First-principles data

With PBEsol, we obtain for In2Al3As3Sb2 in #44 a conduction-band effective mass of 0.05 m₀.

With rev-vdW-DF2, we obtain for SnGe5S2Te4 in #8 (remark: doubtful) a conduction-band effective mass of 0.25 m₀.

With PBEsol+D3, we obtain for NaLiMg2I6 in Cm a conduction-band effective mass of 0.30 m₀.

With r²SCAN, we obtain for PbGe3Si2N8 in #166 a conduction-band effective mass of 0.29 m₀.

With r²SCAN, we obtain for Ca2SiTe4 in #121 a conduction-band effective mass of 0.64 m₀.

Calculations on La4Se3SF4 in #42 with PBEsol yield a conduction-band effective mass of 0.35 m₀.

Calculations on K3Ag3P2 in R-3m with GAM (remark: doubtful) yield a conduction-band effective mass of 0.35 m₀.

Calculations on Li6NO5I in #216 with PBEsol yield a conduction-band effective mass of 0.93 m₀.

Calculations on Be3ZnSeTe3 in Pm with HSE03 yield a conduction-band effective mass of 0.30 m₀.

With r²SCAN, we obtain for BaTaN3 in #63 a conduction-band effective mass of 0.49 m₀.

Calculations on Ga2IBr3 in #8 with HSE06+D3(BJ) yield a conduction-band effective mass of 0.37 m₀.

Calculations on Cs2ZnCl2Br2 in #139 with r²SCAN+D3(BJ) yield a conduction-band effective mass of 0.51 m₀.

Calculations on Rb3CrO3F3 in #146 with HISS yield a conduction-band effective mass of 2.87 m₀.

Calculations on YBiO2Se in #63 with LDA yield a conduction-band effective mass of 0.53 m₀.

With r²SCAN, we obtain for Al4CO4 in #82 a conduction-band effective mass of 0.36 m₀.

With r²SCAN, we obtain for Cs4STe in #166 a conduction-band effective mass of 0.34 m₀.

With HSE06, we obtain for Cs4RbCuO2Te in #123 a conduction-band effective mass of 0.47 m₀.

Calculations on BeMg3Se4 in #121 with LDA yield a conduction-band effective mass of 0.17 m₀.

With MS-PBEl, we obtain for Bi2InTe4Cl in C2/m a conduction-band effective mass of 0.22 m₀.

Calculations on BaMg5P4 in #164 with optB88-vdW yield a conduction-band effective mass of 0.46 m₀.

Calculations on FrMgI3 in #194 with optB88-vdW yield a conduction-band effective mass of 0.45 m₀.

With PBEsol, we obtain for Fr2Cd2BrCl5 in Amm2 a conduction-band effective mass of 0.35 m₀.

Calculations on InGaAt6 in #5 with r²SCAN+D3(BJ) (remark: doubtful) yield a conduction-band effective mass of 0.79 m₀.

Calculations on Cu2InBTe2Se2 in P1 with PBEsol yield a conduction-band effective mass of 0.08 m₀.

Calculations on Sr3SeTe2 in P-3m1 with PBEsol yield a conduction-band effective mass of 0.34 m₀.

With PBEsol, we obtain for MgZn4Se2Te3 in #160 a conduction-band effective mass of 0.12 m₀.

With mBEEF, we obtain for Na2CuRhCl6 in R3 a conduction-band effective mass of 2.30 m₀.

With LDA, we obtain for Bi3InS6 in #160 a conduction-band effective mass of 0.20 m₀.

With HSE06, we obtain for Cu2CdZrS2Se2 in Fmm2 (remark: doubtful) a conduction-band effective mass of 0.78 m₀.

With MS1, we obtain for RbIBr2 in R-3m a conduction-band effective mass of 1.01 m₀.

Calculations on Sr2AgO2I in #166 with r²SCAN yield a conduction-band effective mass of 0.60 m₀.

With PBEsol, we obtain for CaPbSe2 in #166 a conduction-band effective mass of 0.20 m₀.